DFT results

Crystal	Symmetry	Functional	Elastic-constant Debye temperature TD [K]
RbLiS	#129	PBEsol	274.6